Computed values

r²SCAN+SOC run on ZnSe in P63/mmc finished: DOS within ~0.2 eV of E_F = 0.081 states/eV per atom
OFR2 run on TiNb₂WP₄ in Pmm2 finished: DOS within ~0.2 eV of E_F = 0.301 states/eV per atom
GGA-PBEsol run on TiVGe in I4/mmm finished: DOS within ~0.2 eV of E_F = 0.565 states/eV per atom
GGA-PBEsol run on In₄NP₂Sb in P3m1 finished: DOS within ~0.2 eV of E_F = 0.125 states/eV per atom
HSE06+D3(BJ) run on ZrPt₂S₂Se₄ in P3m1 finished: DOS within ~0.2 eV of E_F = 0.102 states/eV per atom
r²SCAN run on CrB-type ScSi in Cmcm, -3% uniaxial strain along [010] finished: DOS within ~0.2 eV of E_F = 0.482 states/eV per atom, average Fermi velocity = 4.632 10⁵ m/s, strain energy per atom = 12.99 meV atom⁻¹, uniaxial tensile stress (negative in compression) = -7.874 GPa
r²SCAN+rVV10 run on Na₂LiPb in F-43m finished: DOS within ~0.2 eV of E_F = 0.506 states/eV per atom, average Fermi velocity = 5.635 10⁵ m/s
WC+SOC run on Au5Tl in Cmmm finished: DOS within ~0.2 eV of E_F = 0.316 states/eV per atom
PBEsol+SOC run on PdFeOTe in P4/nmm, under 3 GPa pressure finished: DOS within ~0.2 eV of E_F = 0.792 states/eV per atom, highest spin magnetic moment among all atomic sites = 2.752 μ_B, largest orbital moment magnitude on any atom = 0.032 μ_B
HSE run on Ru₂Rh₂Co in Immm finished: DOS within ~0.2 eV of E_F = 0.679 states/eV per atom, spin polarization around the Fermi energy = 16.74 %, highest spin magnetic moment among all atomic sites = 2.203 μ_B
rSCAN run on CoMn in Pm-3m finished: DOS within ~0.2 eV of E_F = 0.833 states/eV per atom, average Fermi velocity = 3.424 10⁵ m/s, spin polarization around the Fermi energy = 66.15 %, highest spin magnetic moment among all atomic sites = 3.233 μ_B
HSE03 run on Mo₃Mn in Cmmm finished: DOS within ~0.2 eV of E_F = 0.532 states/eV per atom, spin polarization around the Fermi energy = 12.17 %, highest spin magnetic moment among all atomic sites = 4.096 μ_B
r²SCAN+SOC run on Ba₂SnGe in Amm2, (001)-plane biaxial strain: +0.75% finished: DOS within ~0.2 eV of E_F = 0.295 states/eV per atom, average Fermi velocity = 3.092 10⁵ m/s
vdW-DF-C09 run on Ti₃S₃Se₂Te in R3 finished: DOS within ~0.2 eV of E_F = 0.341 states/eV per atom
rSCAN run on Mo2GaC MAX phase in P63/mmc finished: DOS within ~0.2 eV of E_F = 0.548 states/eV per atom
r²SCAN run on Ga3AlN3As in P3m1, +2.4% shear strain between [1-100] and [11-20] finished: DOS within ~0.2 eV of E_F = 0.104 states/eV per atom, strain energy per atom = 1.430 meV atom⁻¹, stress in shear = 1.660 GPa
r²SCAN run on Hf2N in P-3m1 finished: DOS within ~0.2 eV of E_F = 0.668 states/eV per atom, average Fermi velocity = 3.380 10⁵ m/s, Drude plasma energy ħω_p averaged over directions = 4.186 eV, intraband plasma energy for polarisation parallel to the basal plane = 4.050 eV, bare c-axis plasma frequency ω_p,c = 4.445 eV, direction-averaged ρλ = 11.91 10⁻¹⁶ Ω m²
OFR2 run on MgCd₃Te₄ in C2/m finished: DOS within ~0.2 eV of E_F = 0.315 states/eV per atom
GGA-PBEsol run on Hf4GaSnN2 in P-6m2 finished: DOS within ~0.2 eV of E_F = 0.393 states/eV per atom, VRH shear modulus G = 97.87 GPa, E_Hill = 245.8 GPa, c11 = 285.1 GPa, c12 = 91.01 GPa, c13 = 120.5 GPa
MS0 run on ZrPtIn in P63/mmc finished: DOS within ~0.2 eV of E_F = 0.434 states/eV per atom
BLYP run on W₂Nb in Cmmm finished: DOS within ~0.2 eV of E_F = 0.455 states/eV per atom
GGA-PBEsol run on MgPd₅ in P-62m, same cell size and shape as RuPd₅ finished: DOS within ~0.2 eV of E_F = 1.224 states/eV per atom
MS-PBEl run on AgSb in P2₁/m finished: DOS within ~0.2 eV of E_F = 0.380 states/eV per atom, average Fermi velocity = 10.00 10⁵ m/s
rev-vdW-DF2 run on PtAl₄Si in P4/mmm finished: DOS within ~0.2 eV of E_F = 0.284 states/eV per atom